DFT results

clean W(110), surface W atom (bonded to H and 10 W, and to Se of the adsorbate; 0.1 Å above the adsorbate-free surface's top heavy atom) beside reacted H2Se (split into Se (on W) and 2 × H (on W)), coverage 0.88 per nm² by PBEsol ΔSCF on r²SCAN+rVV10 geometries (remark: its lab check passed, but had no case like this; other products may be lower) -> E_B(W 4f7/2) (E_F = 0, calibrated to one experimental line) 31.39 eV, ΔE_B(W 4f7/2) relative to the substrate line 0.00 eV